{"compound": "reaction Ir(C2H4)2(acac)* → Ir(CH3C(O)CC(CH3)O)(C2H4)2* + H* on Ir(211) precovered with 2.2 Si per nm²", "system": "1.82 nm² cell, acac: acetylacetonate", "method": "rev-vdW-DF2", "remark": "this method missed its lab check on clean surfaces' barriers; an adsorbed state may be short-lived", "energy barrier for the surface reaction from the adsorbed initial state [eV]": 0.61}
{"compound": "hydroxylated monoclinic HfO2 (-111) facet with 2.3 terminal OH and 2.3 μ-OH groups per nm²", "system": "surface O atom (bonded to 2 Hf, and to Zn of the adsorbate; 0.7 Å below the adsorbate-free surface's top heavy atom) beside the adsorbed product of the step O-ZnEt* + H2O → O-Zn(OH)* + C2H6 (earlier: ZnEt2 binds at O-H and loses Et as C2H6), surface coverage 0.76 nm⁻²", "method": "HSE06 ΔSCF on r²SCAN+rVV10 geometries", "remark": "its lab check passed, but had no case like this; the product may have lower forms", "O 1s binding energy (referenced to the vacuum level of the adsorbate-free surface, calibrated to one measured line) [eV]": 534.68, "O 1s CLS relative to the substrate component [eV]": -0.52}
{"compound": "the reaction SiH2Cl2* → SiHCl2* + H* on Si-terminated Mo3Si(110) precovered with 14.8 F per nm²", "system": "1.35 nm² cell", "method": "r²SCAN+rVV10//rev-vdW-DF2", "remark": "the same calculation in rev-vdW-DF2 missed its lab check on clean surfaces' barriers; the surface itself rearranges; the layer rearranges into a lower form than its reference; it may split as it lands; the layer has a lower arrangement that the search missed; counts from the reactant's rearranged layer; may include a further rebuilding of the surface", "energy barrier for the surface reaction from the adsorbed initial state [eV]": 1.34}
{"compound": "Si vacancy near the Si/Si0.75Ge0.25(001) interface, with the Si pseudomorphic", "system": "depth 2.1 Å in Si0.75Ge0.25 from interface 1, 4 Si nearest neighbours", "method": "HSE", "remark": "one site in one model; a nearby site is lower; a lower state of another sort isn't counted; this method missed its lab check; includes rebonding", "optical (vertical) defect level for charge -1 → -2, referenced to the valence band edge of Si0.75Ge0.25 [eV]": 1.00, "reorganisation energy released in charge state -2 after vertical charge transition from -1 [eV]": 0.39, "optical (vertical) defect level for charge -2 → -1, referenced to the valence band edge of Si0.75Ge0.25 [eV]": 0.49, "reorganisation energy released in charge state -1 after vertical charge transition from -2 [eV]": 0.12, "configuration coordinate displacement ΔQ for the -1/-2 transition [amu^½ Å]": 7.3}
{"compound": "amorphous SiO2 with 4.1 Si-CH3 per nm²", "system": "one impact of a neutral 15 eV Ar atom, incident along the normal, on a line that passes 0.98 Å from H 1.2 Å above the top and 1.54 Å from H 1.4 Å above the top, slab at 0 K, at the moment of the greatest force on the projectile", "method": "r²SCAN molecular dynamics", "remark": "the total energy wasn't well conserved; one trajectory, not a mean; a learned potential made the glass", "kinetic energy (KE) of the impinging particle [eV]": 7.65}
{"compound": "polar o-HfO2 with 6.25% of the cations replaced by Ti", "system": "-2% biaxially strained (111) film, disorder represented by a single Hf30Ti2O64 SQS, concerted polarization flip via Pbcm as the oxygens pass between cations from one side of their plane to the other", "method": "HSE06 on r²SCAN+rVV10 geometries", "remark": "not checked against measurements", "transition-state energy for polarization switching, relative to the initial polar state [meV per formula unit]": 156.7}
{"compound": "an O vacancy near the interface of HfO2/SiO2 on Si0.75Ge0.25(001) strained to Si", "system": "0.3 Å into the Si0.75Ge0.25 from interface 1, the upper (001) face of Si0.75Ge0.25 against SiO2, total charge 0, reaction: Si-Si + H2S → Si-SH + H-Si", "method": "r²SCAN+rVV10", "remark": "one path at one site in one model; an end point may not be fully relaxed; more than one step, with one saddle converged; not checked against measurements", "transition-state energy relative to the isolated neutral site and gas-phase H2S [eV]": 0.36}
{"compound": "amorphous HfO2 on amorphous In3GaZn2O8", "system": "interstitial O (charge -2; 0.7 Å into the amorphous HfO2 from the interface; nearest its centre are O at 0.0 Å, Zn at 2.0 Å and Hf at 2.1 Å) in a stack", "method": "PBEsol on HSE06 geometries", "remark": "atoms' shifts narrowly missed their lab check; one small model of the interface; includes a wider rearrangement of the stack", "defect-induced O 1s BE shift without final-state effects (one atom 3.4 Å from the defect center, higher signed value of the 2 site types there) [eV]": -0.15, "initial-state Zn 2p binding energy shift due to the defect, for a single atom 3.7 Å from the defect centre [eV]": -0.27, "initial-state Hf 4f binding energy shift due to the defect, for a single atom 3.8 Å from the defect centre [eV]": -0.27}
{"compound": "Pt2Al3", "space_group": "P-3m1", "system": "freestanding 0.8 nm (10-10) film, 7-atomic-layer slab, Al termination on both surfaces, 300 K, current ∥ [1-210]", "method": "PBEsol on rescaled r²SCAN geometries", "remark": "not checked against measurements", "ballistic conductance per unit width [G₀/nm]": 2.69, "ballistic conductance per unit cross-sectional area [×10¹⁵ S/m²]": 0.261, "ballistic conductance per unit area normalised by its bulk value": 0.537, "electrical conductivity normalized to the bulk value for the same constant relaxation time": 0.432}
{"compound": "non-crystalline In-Ga oxide of metal composition In:Ga = 3:1", "system": "O atom (bonded to 2 In and 1 Ga; 3.39 Å from the defect) at an O vacancy (charge +2; the missing O was bonded to 2 In and 2 Ga; nearest metals Ga at 2.3 Å, In at 2.3 Å, Ga at 2.4 Å, In at 2.6 Å and Ga at 3.4 Å)", "method": "r²SCAN", "remark": "such values missed their lab check; a learned potential made the glass; includes a lasting rearrangement of the glass", "¹⁷O NMR quadrupolar coupling parameter C_Q [MHz]": 6.26, "EFG asymmetry parameter η": 0.64}
{"compound": "InP (F-43m) with 6.25% of the P atoms replaced by Sb (1.2×10²¹ cm⁻³)", "system": "neutral dopants in a periodic supercell, lattice constants fixed at the undoped r2SCAN+rVV10 values, without SOC", "method": "LAK on r²SCAN geometries", "remark": "not checked against measurements", "host-band free-carrier density normalised to the dopant density": 0.00}
{"compound": "polar o-HfO2 with 6.25% of the cations replaced by Sn", "system": "biaxially strained (-2%) (001) film, single Hf30Sn2O64 SQS, coherent polarization reversal by exchange of the polar and nonpolar spacer layers", "method": "LDA", "remark": "the same calculation in r2SCAN+rVV10 missed its lab check; real films switch at far lower fields", "ideal coercive field from the steepest point of the switching energy profile, forward [MV/cm]": 19.5, "intrinsic coercive field from the maximum slope of the switching path, backward [MV/cm]": 19.5}